Simulation summary

BSE on r2SCAN gives InPO4·H2O in P-1 a linear dichroism at the O 1s absorption edge of 2.20 Mb and a Bethe-Salpeter exciton binding energy E_b of the first O 1s absorption peak of -2.3 eV.
r2SCAN+rVV10 predicts that Sn₅S₆ in C2/m (element: Sn) has a range of ¹¹⁹Sn Mössbauer isomer shifts across sites of 2.32 mm/s and a peak separation of the ¹¹⁹Sn quadrupole doublet of 1.04 mm/s.